With MACE-MPA-0 (machine-learned potential), we obtain for rock-salt TiC [Fm-3m] (remark: without LO-TO splitting) a highest Γ-point phonon frequency of 461 cm-1.
Calculations on CdF3Li [Pm-3m] with BLYP (remark: without LO-TO splitting) yield a highest Γ-point phonon frequency of 432 cm-1.
With MACE-MPA-0 (machine-learned potential), we obtain for Lu3Ni4Sb4Y [P-43m] (at 12 GPa) (remark: without LO-TO splitting) a highest Γ-point phonon frequency of 249 cm-1.
Calculations on bismuth oxyselenide (Bi2O2Se) [I4/mmm] (+1.5% uniaxial strain along [001]) with PET-OMat-S (machine-learned potential) (remark: without LO-TO splitting) yield a highest Γ-point phonon frequency of 414 cm-1.